formula	case	theory	remark	⁶⁷Zn C_Q [MHz]	quadrupolar asymmetry
amorphous In-Ga-Zn oxide (In:Ga:Zn = 3:1:2)	Zn atom (bonded to 5 O at 1.94 to 2.49 Å), defect-free, quenched sample 6	r2SCAN	such values missed their lab check; a learned potential made the glass	-14.0	0.79